{"compound": "Ag4Al3", "space_group": "No. 107", "system": "Pb substitutional on Al (site 1 of 3), 1 out of 15", "method": "GGA-PBEsol", "N(E) within ~0.4 eV of EF [states/eV per atom]": 0.347}
{"compound": "Y2Ti2Ga2B", "space_group": "No. 12", "method": "r²SCAN", "N(E) within ~0.4 eV of EF [states/eV per atom]": 0.803, "arithmetic mean of the Voigt and Reuss shear moduli [GPa]": 46.00, "isotropic Young's modulus in the Voigt–Reuss–Hill (VRH) scheme [GPa]": 117.1, "polycrystalline Poisson's ratio ν (Hill average)": 0.273, "polycrystalline longitudinal sound velocity [km s⁻¹]": 5.417, "S-wave velocity of the polycrystalline material [km s⁻¹]": 3.029}
{"compound": "tau4-FeAl3Si2", "space_group": "No. 60", "system": "Bi substitutional on Si, 1 out of 8", "method": "r²SCAN", "N(E) within ~0.4 eV of EF [states/eV per atom]": 0.231}
{"compound": "PtSeTe", "space_group": "No. 12", "method": "rVV10", "N(E) within ~0.4 eV of EF [states/eV per atom]": 0.371}
{"compound": "ZrRhCuSi2", "space_group": "No. 22", "method": "LDA", "N(E) within ~0.4 eV of EF [states/eV per atom]": 0.494}
{"compound": "MgY3Cu8", "space_group": "No. 8", "system": "neutral vacancy on the Cu sublattice (site 1 of 4), supercell of 36 atoms", "method": "HSE", "N(E) within ~0.4 eV of EF [states/eV per atom]": 0.485}
{"compound": "LaThPt4Si4", "space_group": "C2/m", "system": "neutral Si vacancy (site 2 of 2), 30-atom cell", "method": "GGA-PBEsol", "N(E) within ~0.4 eV of EF [states/eV per atom]": 0.549}
{"compound": "PdPt3Au2Zn2", "space_group": "No. 107", "method": "HSE", "N(E) within ~0.4 eV of EF [states/eV per atom]": 0.274}
{"compound": "Mg13Co", "space_group": "No. 12", "system": "neutral vacancy on the Mg sublattice (site 1 of 5), supercell of 28 atoms", "method": "LDA", "N(E) within ~0.4 eV of EF [states/eV per atom]": 0.450}
{"compound": "Ti2ZnAl", "space_group": "No. 123", "system": "neutral antisite Ti on the Al sublattice, supercell of 32 atoms", "method": "GGA-PBEsol", "N(E) within ~0.4 eV of EF [states/eV per atom]": 0.999}
{"compound": "Hf2ZrCN2", "space_group": "No. 12", "method": "r2SCAN+rVV10", "N(E) within ~0.4 eV of EF [states/eV per atom]": 0.246}
{"compound": "Hf4S4SeTe3", "space_group": "No. 1", "method": "r2SCAN-L", "remark": "doubtful: the average over energy may be far from the value at the Fermi level itself, and can even change the other way", "N(E) within ~0.4 eV of EF [states/eV per atom]": 0.164}
{"compound": "Y3Cu2Ga9", "space_group": "No. 12", "method": "r²SCAN", "N(E) within ~0.4 eV of EF [states/eV per atom]": 0.318}
{"compound": "copper monoxide (CuO)", "space_group": "No. 131", "system": "F substitutional on O, 25% F doping", "method": "GGA-PBEsol", "N(E) within ~0.4 eV of EF [states/eV per atom]": 0.680}
{"compound": "CaFeSn3", "space_group": "No. 107", "system": "neutral vacancy on the Fe sublattice, supercell of 25 atoms", "method": "r²SCAN", "N(E) within ~0.4 eV of EF [states/eV per atom]": 0.593, "spin polarization ratio near the Fermi energy [%]": -37.79, "net magnetic moment of the simulation cell (spin only) [Bohr magnetons]": 7.457, "largest on-site spin moment [Bohr magnetons]": 2.386}
{"compound": "SrMgZnAuGa2", "space_group": "No. 12", "method": "BEEF-vdW", "N(E) within ~0.4 eV of EF [states/eV per atom]": 0.369}